Computed values

Compound	Method	Remark	kex per path, adatom ↔ surface atom (T = 25 °C) [s⁻¹]
single Mo adatom on Ir-substituted Ta(110) (Ir in 1/4 of the top layer)	transition-state theory on RPBE with r2SCAN+rVV10's prefactor	not checked against measurements; the added element's arrangement is assumed; the prefactor is assumed, and may be tenfold off	9.9e-08